Simulation summary

Compound; Space group; Method; Remark; Energy above hull (E_hull) [meV/atom]; Density [g cm⁻³]; Total magnetic moment without the Er 4f contribution [μB per formula unit]
Ag2ErGdS4; Cmm2, #35; DFT (r2SCAN); 4f levels left out; 1; 6.34; 0.00